When rock-salt YSe is calculated with anisotropic Eliashberg theory in PBEsol, the Tc obtained by solving the anisotropic Eliashberg equations is 4.2 K. In the lab, it shows a superconducting temperature of 4 K (single crystal).
When tantalum aluminum carbide (Ta2Al4C5) (R-3m) is calculated with anisotropic Eliashberg theory in PBEsol, the Tc obtained by solving the anisotropic Eliashberg equations is 3.6 K.
We ran anisotropic Eliashberg theory in PBEsol on zirconium zinc sulfide (Zr3ZnS) (Cmcm) and found that its Tc obtained by solving the anisotropic Eliashberg equations is 2.9 K.
When indium selenide (In3Se4) (R-3m) is calculated with anisotropic Eliashberg theory in PBEsol, the Tc obtained by solving the anisotropic Eliashberg equations is 0.4 K.
We ran anisotropic Eliashberg theory in PBEsol on scandium hafnium sulfide (Sc2HfS4) (Cmmm) and found that its Tc obtained by solving the anisotropic Eliashberg equations is 1.9 K.